First-principles data

formula & space group & case & theory & density of states within about 0.4 eV of the Fermi level [states/eV per atom] \\
\hline
Zr3O & R-3c & - & LDA (VWN) & 0.638 \\
La$_{2}$IrIn$_{8}$ & Cmmm, no. 65 & substitutional zirconium on the lanthanum site, 1/6 substitution & r2SCAN+SOC & 0.376 \\